compound	space group	system	functional	remark	highest-frequency Γ mode without LO–TO splitting [cm-1]
SrMgSe2	R-3m	-	PBEsol+D3	without LO-TO splitting	264
HfPtS4	P2/m, No. 10	(100) plane strained biaxially by +1%	PBE+D3(BJ)	without LO-TO splitting	343
Ge3Si5	Amm2	-	PET-OMAD-S (machine-learned potential)	without LO-TO splitting	480
NiAs-type AsTi	-	+1.6% biaxial (0001) strain at constant perpendicular cell length	DFT-PBEsol	without LO-TO splitting	266